First-principles data

TPSS gives burnt lime a calculated bandgap energy of 3.76 eV. In the lab, CaO (Fm-3m) shows a band gap of 6.9 eV (direct, from optical data).